DFT-PBEsol predicts that tetragonal KLaTi2O6 (P4/mmm, no. 123) (+2.4% shear strain between [100] and [001]) has an energy relative to the unstrained cell of 2.105 meV/atom and a shear stress of 2.389 GPa.
PET-OMAD-S (machine-learned potential) gives orthorhombic Pd5IrGeSi2 (Amm2, no. 38) (-1.5% biaxial strain in the (010) plane) an energy relative to the unstrained cell of 3.534 meV/atom and a mean in-plane stress, positive in tension of -2.597 GPa.
DFT-PBEsol predicts that trigonal CsRbPb2Sn2O7 (P3, no. 143) (+3% uniaxial strain along [1-100], other dimensions held) (remark: doubtful: the cells may differ in a second way, such as a distortion that only some of them made, so their differences needn't come from the stated change) has an energy relative to the unstrained cell of 2.623 meV/atom and a uniaxial stress, positive in tension of 1.983 GPa.
MACE-MPA-0 (machine-learned potential) gives HfNbTi2O8 (Cmm2) (+2% uniaxial strain along [100], other dimensions held) an energy relative to the unstrained cell of 4.913 meV/atom and a uniaxial stress, positive in tension of 6.544 GPa.
DFT-r2SCAN predicts that monoclinic Pb3Sn2S5 (C2/m, no. 12) (+1.12% shear strain between [100] and [010]) has an energy relative to the unstrained cell of -4.666 meV/atom and a shear stress of 0.196 GPa.
EAM (force field) predicts that orthorhombic WRe (Cmmm, no. 65) (-2% biaxial strain in the (100) plane) has an energy relative to the unstrained cell of 18.12 meV/atom and a mean in-plane stress, positive in tension of -9.714 GPa.
PBE+D3(BJ) gives orthorhombic Ta3NbS8 (Pmm2, no. 25) (+1% biaxial strain in the (010) plane, other dimensions held) an energy relative to the unstrained cell of 2.559 meV/atom and a mean in-plane stress, positive in tension of 2.535 GPa.
PET-OMat-S (machine-learned potential) predicts that hexagonal thorium monosilicide (P6_3/mmc, no. 194) (+3% uniaxial strain along [0001]) has an energy relative to the unstrained cell of 16.20 meV/atom and a uniaxial stress, positive in tension of 4.998 GPa.
PET-OMat-S (machine-learned potential) predicts that monoclinic PtNi2 (P2/m, no. 10) (+1.5% biaxial strain in the (001) plane, other dimensions held) has an energy relative to the unstrained cell of 8.377 meV/atom and a mean in-plane stress, positive in tension of 6.805 GPa.
CHGNet 0.3.0 (machine-learned potential) gives trigonal Hg2Zn2SeSTe2 (P3m1, no. 156) (+3% uniaxial strain along [0001], other dimensions held) an energy relative to the unstrained cell of 4.528 meV/atom and a uniaxial stress, positive in tension of 1.592 GPa.
PET-MAD-S 1.6+D3(BJ) (machine-learned potential) gives Ba2ZnWO6 (Fm-3m) (+1.2% uniaxial strain along [110]) an energy relative to the unstrained cell of 1.007 meV/atom and a uniaxial stress, positive in tension of 2.012 GPa.
DFT-PBEsol gives tetragonal Sn3Se2Te (I4/mmm, no. 139) (-1% biaxial strain in the (100) plane) an energy relative to the unstrained cell of 1.553 meV/atom and a mean in-plane stress, positive in tension of -0.823 GPa.
MACE-MPA-0 (machine-learned potential) predicts that SnSiC2 (P3m1) (+2.4% biaxial strain in the (0001) plane, other dimensions held) has an energy relative to the unstrained cell of 17.69 meV/atom and a mean in-plane stress, positive in tension of 8.312 GPa.
DFT-PBEsol gives cubic KTO (Pm-3m, no. 221) (+1.6% biaxial strain in the (111) plane) an energy relative to the unstrained cell of 7.056 meV/atom and a mean in-plane stress, positive in tension of 5.572 GPa.
GFN1-xTB (tight binding) predicts that zinc-blende AlAs (F-43m) (-0.75% uniaxial strain along [111]) has an energy relative to the unstrained cell of 0.371 meV/atom and a uniaxial stress, positive in tension of -0.731 GPa.
DFT (LDA) predicts that CuAu-ordered Ga2AsSb (P-4m2, no. 115) (+4.5% uniaxial strain along [001], other dimensions held) has an energy relative to the unstrained cell of 14.86 meV/atom and a uniaxial stress, positive in tension of 4.262 GPa.